DFT-r2SCAN predicts that SnSi4Ge4C [Cm] (remark: doubtful: it includes the strain energy of another functional's geometry) has an E_mix (ref. SnSi4Ge5 and SnSi4C5, both Cm) of 179.2 meV atom⁻¹.